First-principles data

Formula, Symmetry, Case, Method, Theoretical bandgap energy [eV]
Ti2V2GaS8, Imm2, -, DFT (r2SCAN), 0.00
(001)-oriented TiNi4P2 surface, P42/mnm, film thickness 8.8 Å, hybrid DFT (HSE06), 0.00
(100)-oriented Pt2AuGa2 surface, P4/mbm, film thickness 7.4 Å, hybrid DFT (HSE06), 0.00
perovskite LuGaO3, Pnma, -, hybrid DFT (HSE06), 5.71